Computed values

formula & symmetry & functional & remark & heat of formation [eV atom⁻¹] \\
\hline
monoclinic Sn$_2$Pb$_3$Se$_2$Te$_3$ & #12 & rSCAN & doubtful: it includes the strain energy of another functional's geometry & -0.5 \\
triclinic In$_4$Ag$_4$TeSe$_7$ & #1 & MS0 & doubtful: it includes the strain energy of another functional's geometry & -0.4 \\
trigonal ZnIr$_6$La$_2$ & #164 & r2SCAN meta-GGA & - & -0.4 \\
Hg2Zn3Se2Te3 & R3m & r2SCAN+SOC & doubtful: it includes the strain energy of another functional's geometry & -0.5 \\